Calculated properties

Task: estimate the HSE03 result for In2Ga2NP2As [#25].
Answer: volume 21 Å³ per atom

Q: What does DFT-PBEsol give for TaNbCu3In3 [P4mm]?
A: The density of states within about 0.2 eV of the Fermi level is 0.505 states/eV per atom, the shear modulus (Hill average) is 49.67 GPa, the Young's modulus (Hill average) is 131.6 GPa, the elastic constant C11 is 191.0 GPa, the elastic constant C12 is 86.89 GPa and the elastic constant C13 is 99.57 GPa.

Task: estimate the GW (G0W0 from PBEsol) result for SbP3 [#146].
Answer: calculated smallest direct gap 1.278 eV

Task: estimate the SCAN result for SrPt3Ga2 [#191].
Answer: density of states within about 0.2 eV of the Fermi level 0.255 states/eV per atom

Q: What does DFT-PBEsol give for CaPt5Bi6 [#155] (remark: doubtful: the cell and its end members may not have kept one structure)?
A: The energy of mixing from CaBi and PtBi in the P63/mmc structure is -1.397 meV/atom.

Task: estimate the PET-OMAD-S+D3(BJ) (machine-learned potential) result for ordered Hf0.75Zr0.25S2 [#12].
Answer: volume 21 Å³ per atom

Q: What does DFT-PBEsol give for barium difluoride [#189]?
A: The static dielectric constant is 13.
In experiments on BaF2 (Fm-3m), the static permittivity is 7.32 (292 K, 500 Hz to 100 GHz).

Task: estimate the LDA (VWN) result for Hf5Pt3 [#115].
Answer: calculated band gap 0.0 eV